Computed values

SG4 predicts that a neutral Cu vacancy (next to 8 Cu and 4 Pd) in RhPdCu6 (P4/mmm) (32-atom cell) has a density of states N(E) averaged over approximately E$_F$ ± 0.4 eV of 0.716 states/eV per atom. GGA-PBEsol gives a neutral Mn-on-Pd antisite (site 3 of 4) in Nb2MnPd9 (P4/mmm) (24-atom cell) a density of states N(E) averaged over approximately E$_F$ ± 0.4 eV of 0.462 states/eV per atom, a spin polarization P close to the Fermi level of -21.76 %, a total spin magnetic moment of the cell of 11.59 Bohr magnetons and a maximum local spin moment of 4.145 Bohr magnetons. GGA-PBEsol gives Zr substituting for Ti in HfTiTaPd (P4mm) (1 in 8) a density of states N(E) averaged over approximately E$_F$ ± 0.4 eV of 0.904 states/eV per atom. HSE predicts that a neutral titanium vacancy (site 2 of 3) in ZrTi$_3$Pt$_4$Si$_4$ (#6) (24-atom supercell, referenced to the pure elements) (remark: doubtful: it includes the strain energy of another functional's geometry) has a formation enthalpy of 3.46 eV. GGA-PBEsol gives arsenic at the tellurium position in Rb$_2$ZnTe$_2$ (#72) (1 out of 12) a ΔE$_{sub}$ of 1.89 eV. r2SCAN+D3(BJ)-ATM predicts that Ge$_5$Si$_2$C (#6) has a density of states N(E) averaged over approximately E$_F$ ± 0.4 eV of 0.085 states/eV per atom. SCAN+rVV10 predicts that Hg substituting for In (site 6 of 6) in In8P3As5 (Cm) (1 in 16) (remark: doubtful: it includes the strain energy of another functional's geometry) has a ΔE$_{sub}$ of 1.40 eV. r²SCAN gives AgLiCdSiSe$_3$S (#1) (remark: doubtful) a hole effective mass (harmonic mean over directions) of 0.870 m_e. r2SCAN+D3(BJ)-ATM gives H substituting for O in Ca3SiO (Imma) (1 in 6) a ΔE$_{sub}$ of 6.58 eV. HSE gives the (001) surface of Ir2O2F3 (C2/c) (8.1 Å film) a density of states N(E) averaged over approximately E$_F$ ± 0.2 eV of 0.164 states/eV per atom. r²SCAN predicts that a neutral titanium-on-germanium antisite defect (next to 5 Ge, 2 Mo and 3 Ti) in TiMo$_2$Ge$_6$ (#21) (36-atom supercell) has an average outward breathing displacement of the defect's nearest neighbours of 0.001 Å and a maximum host-atom displacement Δr$_{max}$ of 0.106 Å. r²SCAN gives germanium at the silicon position (site 1 of 3) in Co$_2$Ni$_3$Si$_{10}$ (#139) (2.5% Ge doping) a density of states N(E) averaged over approximately E$_F$ ± 0.4 eV of 0.160 states/eV per atom. r²SCAN gives Cs$_4$Cl$_3$Br(100) (#139) (film 3.5 angstroms in thickness) an ionization energy of 5.70 eV. GGA-PBEsol gives CdHg3SSe3 (Amm2) an enthalpy of formation of -0.31 eV/atom. N12 gives CdO(111) (#223) (film 7.2 angstroms in thickness) an electron affinity of 4.45 eV. HSE predicts that Y3Ga2SnGe (Cm) has a volume per atom of 23.4 Å3/atom.